Simulation summary

According to PET-MAD-S 1.6 (machine-learned potential), monoclinic SrHfH$_{6}$ (space group C2/m) has a lowest optical phonon at the zone centre (negative if imaginary) of -547.2 cm⁻¹. According to GFN1-xTB (tight binding), monoclinic ordered CoNiGe$_{0.5}$Si$_{1.5}$ (space group Pm) has a lowest optical phonon at the zone centre (negative if imaginary) of 103.2 cm⁻¹.